Simulation summary

[r²SCAN+D3(BJ)-ATM] Hf3S3Se2Te (No. 156), P incorporated on the Te sublattice, sublattice concentration 1/4: ΔE_sub = 0.93 eV
[DFT-HSE06] SnGeTe2 (C2), Bi substituting for Sn (site 2 of 3), 1 in 9 (remark: doubtful: it includes the strain energy of another functional's geometry): ΔE_sub = 0.83 eV
[PET-OMat-S (machine-learned potential)] cubic zinc monosulfide, Cr incorporated on the Zn sublattice, sublattice concentration 1/16: ΔE_sub = 1.39 eV
[DFT-PBEsol] ordered Mg0.5Cd0.5S (No. 156), In incorporated on the Cd sublattice (site 2 of 3), sublattice concentration 1/9: ΔE_sub = 1.05 eV
[DFT-r2SCAN] CoAgF4 (No. 10), Zn incorporated on the Co sublattice, sublattice concentration 1/4 (remark: doubtful: it includes the strain energy of another functional's geometry): ΔE_sub = -0.07 eV
[MACE-MPA-0+D3(BJ) (machine-learned potential)] In3AgP2Se2 (No. 115), Cd incorporated on the In sublattice (next to 4 P), sublattice concentration 1/12: ΔE_sub = 0.41 eV
[vdW-DF2] RbBS3 (No. 14), K incorporated on the Rb sublattice, sublattice concentration 1/8 (remark: doubtful: it includes the strain energy of another functional's geometry): ΔE_sub = 0.12 eV
[DFT-PBEsol] ordered Mg0.2Hg0.4Zn0.4Se (No. 119), Ca incorporated on the Mg sublattice, sublattice concentration 1/5: ΔE_sub = -0.80 eV